Q: What does r²SCAN give for Cu3Se2 [P-421m]?
A: The crystal density is 6.68 g cm⁻³, the E_compound − E_competing phases is -29 meV atom⁻¹, the cohesive energy (E_coh) is 3.54 eV per atom and the N(E_F) is 0.77 per eV per atom.
Experiment gives it a density of 6.604 g/cm³ (umangite, tetragonal, 298 K, natural mineral).

Task: estimate the r2SCAN+rVV10 result for L12 Fe3Ge.
Answer: crystal density 8.20 g cm⁻³, E_compound − E_competing phases -21 meV atom⁻¹, cohesive energy (E_coh) 4.80 eV per atom and N(E_F) 0.35 per eV per atom

Q: What does r²SCAN give for Al9 Cu4 Sc11 [No. 65]?
A: The crystal density is 3.75 g cm⁻³, the E_compound − E_competing phases is 2 meV atom⁻¹, the cohesive energy (E_coh) is 4.30 eV per atom and the N(E_F) is 0.58 per eV per atom.

Task: estimate the r²SCAN result for O9 P2 Te2 [No. 9].
Answer: crystal density 4.46 g cm⁻³, E_compound − E_competing phases -21 meV atom⁻¹ and cohesive energy (E_coh) 4.59 eV per atom